Computed values

When the (0 0 1) surface plane of TaAlB (Cmcm) (7.7 Å thick) is calculated with DFT-LDA, the work function is 4.38 eV. When the (1 0 0) surface plane of TiNbCN (C2/m) (8.7 Å thick) is calculated with HSE, the work function is 3.11 eV. When the (0 1 0) surface plane of La3Rh4Ga2 (C2/m) (6.3 Å thick) is calculated with r²SCAN, the work function is 3.08 eV. When the (010) surface of AuNi3Sn3 (Cm) (10.0 Å film) is calculated with r²SCAN, the work function is 4.59 eV. In experiments on CoSi (P213), the work function is 4.87 eV (polycrystal). When the (0 1 0) surface plane of CoSi (P21/c) (8.7 Å thick) is calculated with GGA-PBEsol, the work function is 4.63 eV. We ran HSE on the (1 0 0) surface plane of Mg3PdCu (Cmcm) (8.9 Å thick) and found that its work function is 3.88 eV. We ran WC on the (1 1 0) surface plane of TiMoN (I41md) (7.4 Å thick) and found that its work function is 3.12 eV. We ran HISS on the (1 1 0) surface plane of Fe3Al2B2 (Cmmm) (5.7 Å thick) (remark: doubtful) and found that its work function is 4.59 eV. When the (1 1 0) surface plane of Ti2MoSb (P4/mmm) (9.6 Å thick) is calculated with r2SCAN+SOC, the work function is 4.34 eV. When the (110) surface of Zr5Mo (P4/mmm) (4.7 Å film) is calculated with GGA-PBEsol, the work function is 4.08 eV. We ran r2SCAN+SOC on the (110) surface of Y2ZnIn (P4/mmm) (12.7 Å film) and found that its work function is 3.72 eV. We ran HSE on a (110) slab of Y5Te (~13 Å thick) and found that its work function is 2.82 eV. We ran r2SCAN+D3(BJ) on the (11-20) surface plane of Ti6NO2 (P-31m) (7.7 Å thick) and found that its work function is 3.53 eV. When a (100) slab of LuAu3 (thickness ~7 Å, Ag replacing the outermost Au atoms) is calculated with r²SCAN, the work function is 4.17 eV. When a neutral In-site vacancy (VIn) in a sheet of InGeS3 (30-atom host supercell) is calculated with r²SCAN (remark: doubtful), the work function is 5.60 eV. We ran DFT-LDA on the (100) surface of ThCo2P2 (P4/nmm) (8.0 Å film) and found that its work function is 4.08 eV. We ran r2SCAN+D4 on the (110) surface of BSi2P (I-42d) (15.8 Å film) and found that its work function is 4.82 eV. We ran GGA-PBEsol on the (10-10) surface plane of La3Pt2CuIn3 (P-62m) (6.7 Å thick) and found that its work function is 2.75 eV. When the (11-20) surface of BaRhPd2Ga4 (R-3m) (10.6 Å film) is calculated with r²SCAN, the work function is 3.77 eV. When a sheet of Nb2CSTe (P3m1) (2 layers) is calculated with HSE06+D3(BJ) (remark: doubtful), the work function is 5.76 eV. When the (1 0 0) surface plane of Zr4TiIn3 (I4/mmm) (4.3 Å thick) is calculated with DFT-LDA, the work function is 4.03 eV. When a (010) film of IrNiO4 (about 12 Å thick ({110} on the underlying tetragonal axes), with C for the outermost O) is calculated with GGA-PBEsol, the work function is 5.48 eV. When the (0001) surface of Fe4Co3 (R-3m) (17.0 Å film) is calculated with DFT-LDA, the work function is 4.27 eV. When the (1 0 1) surface plane of TaRu3Ge2 (P4/mmm) (11.4 Å thick) is calculated with HSE12, the work function is 4.61 eV.